hybrid DFT (HSE06) predicts that oxygen interstitial close to the amorphous HfO₂/amorphous Al₂O₃ interface (0.9 Å into the amorphous Al2O3 from interface 2, bonded to 2 O at charge +2, bonded to 2 Al + 2 Hf at charge -2) (remark: one site in one model; the defect moves or rebonds away from this site; not converged with the cell's size; this method missed its lab check) has a (0/-2) charge transition level above the a-HfO₂ VBM of 1.66 eV, an E_CBM(a-HfO₂) − ε(0/-2) of 3.90 eV, a (0/-2) charge transition level above the a-Al₂O₃ VBM of 1.45 eV and an E_CBM(a-Al₂O₃) − ε(0/-2) of 3.99 eV.